Calculated properties

Pb-doped anatase TiO2 with 1 Pb substituting for Ti and 1 oxygen vacancy per 16 formula units, fully optimized lattice, most stable atomic arrangement found
functional: r²SCAN+rVV10
remark: this method missed its lab check; the rutile cell is partly reconstructed; the rutile cell can't hold a distortion that may lower it; these methods wrongly put other TiO2 phases below rutile
E_rel (rutile reference): -5.6 meV per formula unit

α-PbO2 form of TiO2 co-doped on the Ti sublattice with 1 Al and 1 Ta per 8 formula units, fully optimized lattice, most stable atomic arrangement found
functional: LDA
remark: the same calculation in r2SCAN+rVV10 missed its lab check; these methods wrongly put other TiO2 phases below rutile; the α-PbO2-type cell's phonons weren't tested
E_rel (rutile reference): -32.3 meV per formula unit

α-PbO2-type TiO2 with 1 Al for Ti and 1 P for Ti in 8 formula units, lowest arrangement found, stress-free
functional: PBEsol
remark: the same calculation in r2SCAN+rVV10 missed its lab check; these methods wrongly put other TiO2 phases below rutile; the α-PbO2-type cell's phonons weren't tested
E_rel (rutile reference): -29.9 meV per formula unit

α-PbO2-type TiO2 with 1 Be for Ti and 2 F for O in 16 formula units, lowest arrangement found, stress-free
functional: HSE06 on r²SCAN+rVV10 geometries
remark: the same calculation in r2SCAN+rVV10 missed its lab check; the rutile cell is partly reconstructed; the rutile cell can't hold a distortion that may lower it; the α-PbO2-type cell is partly reconstructed; these methods wrongly put other TiO2 phases below rutile; the α-PbO2-type cell's phonons weren't tested
E_rel (rutile reference): 8.7 meV per formula unit

anatase TiO2 with 1 Hf for Ti in 16 formula units, stress-free
functional: r²SCAN+rVV10
remark: this method missed its lab check; these methods wrongly put other TiO2 phases below rutile
E_rel (rutile reference): -2.2 meV per formula unit

α-PbO2-type TiO2 with 2 Hf for Ti in 8 formula units, one quasi-random cell, stress-free
functional: PBEsol
remark: the same calculation in r2SCAN+rVV10 missed its lab check; these methods wrongly put other TiO2 phases below rutile; the α-PbO2-type cell's phonons weren't tested
E_rel (rutile reference): -46.2 meV per formula unit

anatase polymorph of TiO2 doped substitutionally with 1 N (for O) and interstitially with 1 H per 16 formula units, fully optimized lattice, most stable atomic arrangement found
functional: HSE06 on r²SCAN+rVV10 geometries
remark: the same calculation in r2SCAN+rVV10 missed its lab check; the rutile cell can't hold a distortion that may lower it; these methods wrongly put other TiO2 phases below rutile
E_rel (rutile reference): -93.9 meV per formula unit

α-PbO2 phase of TiO2 with 2 neodymium in place of titanium and 1 oxygen vacancy per 16 formula units, fully optimized lattice, most stable atomic arrangement found
functional: r²SCAN+rVV10
remark: this method missed its lab check; the rutile cell is partly reconstructed; the rutile cell can't hold a distortion that may lower it; the α-PbO2-type cell is partly reconstructed; these methods wrongly put other TiO2 phases below rutile; the α-PbO2-type cell's phonons weren't tested
E_rel (rutile reference): -111.3 meV per formula unit

oxygen-deficient brookite TiO2 with 1 O vacancy and 2 Ti-site Lu per 16 f.u., fully optimized lattice, most stable atomic arrangement found
functional: HSE06 on r²SCAN+rVV10 geometries
remark: the same calculation in r2SCAN+rVV10 missed its lab check; the rutile cell can't hold a distortion that may lower it; these methods wrongly put other TiO2 phases below rutile; the brookite cell's phonons weren't tested
E_rel (rutile reference): -48.3 meV per formula unit